Computed values

With TASK on r2SCAN geometries, we obtain for F-43m BAs with [Si_B] = 1.1×10²¹ cm⁻³ (3.12% of B sites) (neutral dopants on a regular lattice, r2SCAN cell of the dopant-free crystal, SOC off) (remark: not checked against measurements) a Fermi level relative to the conduction band minimum in the rigid-band model of the undoped host with the same number of electrons of 0.313 eV and a DOS at the Fermi level in the rigid-band approximation (undoped host, same electron density) of 6.2e+21 per eV per cm³. With TASK on r2SCAN geometries, we obtain for wurtzite CdS (P6₃mc) in which 2.78% of the Cd sites hold Ga, a dopant density of 5.5×10²⁰ cm⁻³ (neutral dopants in a periodic supercell, lattice constants fixed at the undoped r2SCAN+rVV10 values, without SOC) (remark: not checked against measurements) an EF − E_CBM of the pure host at equal electron concentration with a homogeneous compensating background charge of 0.830 eV.